bare Rh(111), ordered monolayer of the alcohol C4H10O (R-OH → RO* + ½ H2, R = butyl), 5.36 molecules per nm², 1 per cell by optB88-vdW on rev-vdW-DF2 geometries (remark: this kind of calculation missed its lab check; such changes were mostly too negative; noisy by about 0.05 eV) -> coating-induced work function change -1.60 eV
clean hexagonal La2O3(0001), ordered monolayer of the alcohol C4H10O (R-OH → RO* + H*, R = butyl, H* on a surface anion), 3.74 molecules per nm², 2 per cell by BEEF-vdW on rev-vdW-DF2 geometries (remark: this kind of calculation missed its lab check; such changes were mostly too negative; includes a rearrangement of the surface) -> ΔΦ (vacuum level shift, no band bending) -1.16 eV